{"compound": "FeNi4N", "space_group": "Cmmm", "system": "(010) surface", "method": "r²SCAN", "remark": "on (010), O next to Ni, H to N", "ΔE‡_diss from H2O(g) (r²SCAN) [eV]": 0.67, "DFT-r2SCAN reaction barrier for H2O dissociation from the adsorbed molecular precursor [eV]": 0.86, "r2SCAN transition-state energy for H2O dissociation [eV]": 0.67, "H2O dissociated-state energy with the fragments next to each other (r2SCAN meta-GGA) [eV]": 0.49}
{"compound": "FeNi6Al", "space_group": "P4/mmm", "system": "(112) surface", "method": "r²SCAN", "remark": "on (112), O next to Al, H to Al and Ni", "ΔE‡_diss from H2O(g) (r²SCAN) [eV]": 0.17, "DFT-r2SCAN reaction barrier for H2O dissociation from the adsorbed molecular precursor [eV]": 0.63, "r2SCAN transition-state energy for H2O dissociation [eV]": 0.17}
{"compound": "NbIn4 (110)", "space_group": "Im-3m, #229", "method": "r²SCAN", "remark": "on (110), with the saddle 0.08 eV below the gas", "ΔE‡_diss from H2O(g) (r²SCAN) [eV]": 0.00}
{"compound": "Ir4Zn3Ga (110)", "space_group": "Im-3m, #229", "method": "r²SCAN", "remark": "on the IrZn side of (110), next to Ir", "ΔE‡_diss from H2O(g) (r²SCAN) [eV]": 0.23, "DFT-r2SCAN reaction barrier for H2O dissociation from the adsorbed molecular precursor [eV]": 0.57, "r2SCAN transition-state energy for H2O dissociation [eV]": 0.23}